Computed values

Within binary-encounter-Bethe (BEB) theory on G0W0 levels//ωB97X-D3(BJ), gaseous C6F6 (name: hexafluorobenzene) (remark: not checked against measurements) is found to have an electron-impact ionization rate coefficient (Maxwellian electrons, kT = 2 eV) of 1.8e-16 m³/s, an electron-impact ionization rate coefficient (Maxwellian electrons, kT = 3 eV) of 1.6e-15 m³/s, an electron-impact ionization rate coefficient (Maxwellian electrons, kT = 5 eV) of 1.2e-14 m³/s and an electron-impact ionization rate coefficient (Maxwellian electrons, kT = 10 eV) of 7.7e-14 m³/s.

Within binary-encounter-Bethe (BEB) theory on G0W0 levels//ωB97X-D3(BJ), gaseous TaF5(py) (name: pentafluoro(pyridine)tantalum) (remark: not checked against measurements) is found to have an electron-impact ionization rate coefficient (Maxwellian electrons, kT = 2 eV) of 1.8e-16 m³/s, an electron-impact ionization rate coefficient (Maxwellian electrons, kT = 3 eV) of 2e-15 m³/s, an electron-impact ionization rate coefficient (Maxwellian electrons, kT = 5 eV) of 1.7e-14 m³/s and an electron-impact ionization rate coefficient (Maxwellian electrons, kT = 10 eV) of 1.1e-13 m³/s.

gaseous AsMe2(tBu) (name: (tert-butyl)dimethylarsine) was studied in binary-encounter-Bethe (BEB) theory on G0W0 levels//ωB97X-D3(BJ) (remark: not checked against measurements), where its electron-impact ionization rate coefficient (Maxwellian electrons, kT = 2 eV) equals 7.5e-16 m³/s, its electron-impact ionization rate coefficient (Maxwellian electrons, kT = 3 eV) equals 5.5e-15 m³/s, its electron-impact ionization rate coefficient (Maxwellian electrons, kT = 5 eV) equals 3.3e-14 m³/s and its electron-impact ionization rate coefficient (Maxwellian electrons, kT = 10 eV) equals 1.7e-13 m³/s.

gaseous InMe(PH3) (name: methyl(phosphine)indium) was studied in binary-encounter-Bethe (BEB) theory on G0W0 levels//ωB97X-D3(BJ) (remark: not checked against measurements), where its electron-impact ionization rate coefficient (Maxwellian electrons, kT = 2 eV) equals 1.2e-15 m³/s, its electron-impact ionization rate coefficient (Maxwellian electrons, kT = 3 eV) equals 6.2e-15 m³/s, its electron-impact ionization rate coefficient (Maxwellian electrons, kT = 5 eV) equals 2.9e-14 m³/s and its electron-impact ionization rate coefficient (Maxwellian electrons, kT = 10 eV) equals 1.2e-13 m³/s.

gaseous Ru(C4H6)(CO)2 (name: (butadiene)dicarbonylruthenium) was studied in binary-encounter-Bethe (BEB) theory on G0W0 levels//ωB97X-D3(BJ) (remark: not checked against measurements), where its electron-impact ionization rate coefficient (Maxwellian electrons, kT = 2 eV) equals 9.9e-16 m³/s, its electron-impact ionization rate coefficient (Maxwellian electrons, kT = 3 eV) equals 6.3e-15 m³/s, its electron-impact ionization rate coefficient (Maxwellian electrons, kT = 5 eV) equals 3.5e-14 m³/s and its electron-impact ionization rate coefficient (Maxwellian electrons, kT = 10 eV) equals 1.7e-13 m³/s.

gaseous Lu(OH) (name: hydroxolutetium) was studied in binary-encounter-Bethe (BEB) theory on G0W0 levels//ωB97X-D3(BJ) (remark: not checked against measurements), where its electron-impact ionization rate coefficient (Maxwellian electrons, kT = 2 eV) equals 1.7e-15 m³/s, its electron-impact ionization rate coefficient (Maxwellian electrons, kT = 3 eV) equals 7e-15 m³/s, its electron-impact ionization rate coefficient (Maxwellian electrons, kT = 5 eV) equals 2.5e-14 m³/s and its electron-impact ionization rate coefficient (Maxwellian electrons, kT = 10 eV) equals 7.9e-14 m³/s.

Within binary-encounter-Bethe (BEB) theory on G0W0 levels//ωB97X-D3(BJ), gaseous Fe(CO)3(NMe3) (name: tricarbonyl(trimethylamine)iron) (remark: not checked against measurements) is found to have an electron-impact ionization rate coefficient (Maxwellian electrons, kT = 2 eV) of 1.1e-15 m³/s, an electron-impact ionization rate coefficient (Maxwellian electrons, kT = 3 eV) of 6e-15 m³/s, an electron-impact ionization rate coefficient (Maxwellian electrons, kT = 5 eV) of 3.2e-14 m³/s and an electron-impact ionization rate coefficient (Maxwellian electrons, kT = 10 eV) of 1.6e-13 m³/s.

Within binary-encounter-Bethe (BEB) theory on G0W0 levels//ωB97X-D3(BJ), gaseous In(SiH3)3 (name: tris(silyl)indium) (remark: not checked against measurements) is found to have an electron-impact ionization rate coefficient (Maxwellian electrons, kT = 2 eV) of 8.3e-16 m³/s, an electron-impact ionization rate coefficient (Maxwellian electrons, kT = 3 eV) of 6e-15 m³/s, an electron-impact ionization rate coefficient (Maxwellian electrons, kT = 5 eV) of 3.5e-14 m³/s and an electron-impact ionization rate coefficient (Maxwellian electrons, kT = 10 eV) of 1.6e-13 m³/s.